Formula	Space group	Theory	Remark	Result
Cd4Te3Se	R3m	r2SCAN+rVV10	-	ab-plane effective electron mass 0.11 m_0; m_e* along c 0.11 m_0
CrWP2	Pmc21	r²SCAN	-	worst-axis ρ_0λ 34.4 ×10⁻¹⁶ Ω m²
Cu4Pd4Ni	I4/mmm	r²SCAN	-	G 59.7 GPa; Young's modulus E 161 GPa; Poisson's ratio (μ) 0.35; volumetric mass density 10.5 g cm⁻³; hydrostatic bulk modulus 173 GPa; universal anisotropy index A^U 1.4
Sn3AlBa4	Pmm2	r²SCAN	metallic, and in good metals electrons carry most of the heat	B/G ratio 1.62; speed of sound (longitudinal) 3.29 km s⁻¹; shear sound velocity 1.92 km s⁻¹; average acoustic velocity 2.13 km s⁻¹; Debye temperature 186 K; glass limit of κ_lat 0.34 W/(m·K)
InBiCaBr6	P-31c	r2SCAN+rVV10	-	distance between the nearest bismuth and bromine atoms 2.87 Å; distance between the nearest calcium and bromine atoms 2.89 Å; distance between the nearest indium and bromine atoms 3.23 Å
BeCs4H6	Cm	r2SCAN+rVV10	-	formation energy per atom -0.31 eV atom⁻¹
LuPb2	I4/mmm	r²SCAN	-	worst-axis ρ_0λ 9.92 ×10⁻¹⁶ Ω m²
Sr2Ca3	Ibam	r²SCAN	-	formation energy per atom 0.06 eV atom⁻¹
Ga3InPd4Sr2	P-4m2	r²SCAN	-	color coordinate L* 87; CIELAB a* -3; CIELAB b* (+ yellow, − blue) 13; CIELAB chroma C* 13
GaZn2Y2	Cmmm	r²SCAN	-	worst-axis ρ_0λ 19.1 ×10⁻¹⁶ Ω m²
Sn2In6Co	P-62m	r²SCAN	-	V/N 23.9 Å^3/atom
C2H6Cl4STe	P21/c	r2SCAN+rVV10	-	formation energy per atom -0.43 eV atom⁻¹